{"formula": "TaSi2", "sg": "P6_222, No. 180", "case": "Cr-for-Si substitution (Cr_Si)", "xc": "RPBE on r²SCAN geometries", "remark": "not checked against measurements", "solution energy (against bulk Cr and bulk Si) [eV]": 1.54}
{"formula": "amorphous mixed oxide of indium, gallium and zinc in the atomic proportions 2:1:2", "case": "In atom (bonded to 6 O at 2.12 to 2.33 Å), no defects, quench #5", "xc": "DFT (r2SCAN)", "remark": "such values missed their lab check, which had only other elements; a learned potential made the glass", "quadrupole coupling C_Q of ¹¹⁵In [MHz]": -200, "field-gradient asymmetry η": 0.47}